Computed values

α-Al2O3 (R-3c), Ru on Al's site, in its lowest form at each charge by HSE (remark: the supercell may bias an open shell's anisotropy; not checked against measurements) → lowest of the three principal elastic dipole components, charge +1, Fermi level pinned to the VBM (positive = lattice dilation) 5.6 eV, middle eigenvalue of the elastic dipole tensor, charge state +1, EF at the valence band maximum (positive for lattice expansion) 8.0 eV, largest eigenvalue of the defect force-dipole tensor at charge +1, with the Fermi level at the valence band edge (positive when the defect expands the lattice) 14.7 eV
monoclinic HfO2, Si_Hf–V_O, global-minimum configuration found for each charge state by DD-r²SCAN (remark: not checked against measurements) → lowest principal value of the force dipole tensor at defect charge q = 0 (positive when it dilates the crystal) 0.0 eV, second-largest principal component of the elastic dipole tensor for charge state 0 (positive if the defect expands the lattice) 2.6 eV, P1 in the 0 charge state (elastic dipole principal values ordered P1 ≥ P2 ≥ P3, positive for dilatation of the crystal) 6.6 eV
beta-Si3N4 (P63/m), Ir on Si's site, in its lowest form at each charge by HSE (remark: the spin is unsure; the supercell may bias an open shell's anisotropy; not checked against measurements) → lowest of the three principal elastic dipole components, charge -1, Fermi level pinned to the VBM (positive = lattice dilation) 0.8 eV, middle eigenvalue of the elastic dipole tensor, charge state -1, EF at the valence band maximum (positive for lattice expansion) 18.5 eV, largest eigenvalue of the defect force-dipole tensor at charge -1, with the Fermi level at the valence band edge (positive when the defect expands the lattice) 21.8 eV
monoclinic ZrO2 (P2_1/c), Li_Zr center, global-minimum configuration found for each charge state by r²SCAN (remark: not checked against measurements) → lowest of the three principal elastic dipole components, charge -3, Fermi level pinned to the VBM (positive = lattice dilation) 1.2 eV, middle eigenvalue of the elastic dipole tensor, charge state -3, EF at the valence band maximum (positive for lattice expansion) 1.6 eV, largest eigenvalue of the defect force-dipole tensor at charge -3, with the Fermi level at the valence band edge (positive when the defect expands the lattice) 14.2 eV
ZrHfO4 (Pc), Na_i center, atomically ordered alloy, minimum-energy site along the migration pathway by GGA-PBEsol (remark: a rival form or path lies close; not checked against measurements) → lowest of the three principal elastic dipole components, charge +1, Fermi level pinned to the VBM (positive = lattice dilation) 12.8 eV, middle eigenvalue of the elastic dipole tensor, charge state +1, EF at the valence band maximum (positive for lattice expansion) 13.1 eV, largest eigenvalue of the defect force-dipole tensor at charge +1, with the Fermi level at the valence band edge (positive when the defect expands the lattice) 18.5 eV
4H-SiC (P63mc), B on Si's site next to interstitial H, in its lowest form at each charge by r²SCAN (remark: not checked against measurements) → lowest of the three principal elastic dipole components, charge -1, Fermi level pinned to the VBM (positive = lattice dilation) -8.8 eV, middle eigenvalue of the elastic dipole tensor, charge state -1, EF at the valence band maximum (positive for lattice expansion) -8.8 eV, largest eigenvalue of the defect force-dipole tensor at charge -1, with the Fermi level at the valence band edge (positive when the defect expands the lattice) 15.4 eV
quartz (SiO2) (P3_221), Mg_Si–V_O, global-minimum configuration found for each charge state by HSE (remark: not checked against measurements) → lowest principal value of the force dipole tensor at defect charge q = 0 (positive when it dilates the crystal) -6.7 eV, second-largest principal component of the elastic dipole tensor for charge state 0 (positive if the defect expands the lattice) 3.9 eV, P1 in the 0 charge state (elastic dipole principal values ordered P1 ≥ P2 ≥ P3, positive for dilatation of the crystal) 7.4 eV
monoclinic Ga2O3, Ni_Ga center, global-minimum configuration found for each charge state by DD-r²SCAN (remark: not checked against measurements) → lowest of the three principal elastic dipole components, charge +1, Fermi level pinned to the VBM (positive = lattice dilation) -7.1 eV, middle eigenvalue of the elastic dipole tensor, charge state +1, EF at the valence band maximum (positive for lattice expansion) -7.0 eV, largest eigenvalue of the defect force-dipole tensor at charge +1, with the Fermi level at the valence band edge (positive when the defect expands the lattice) -4.9 eV